PBEsol on r2SCAN+rVV10 geometries gives an isolated slab with 6 metal-atom layers built from bulk P21/c ZrO$_2$ in the ($\bar{1}$11) orientation (no adsorbates, 1 Y substituting for Zr and 1 H_i per 44 Å² supercell, dopants in the second cation plane) (remark: not checked against measurements) a solution energy (taking up bixbyite Y2O3 and H2O and giving off monoclinic ZrO2) of 0.033 eV per Y and a change on doping in the vacuum-level step (face near the dopants minus far face) of 0.08 eV.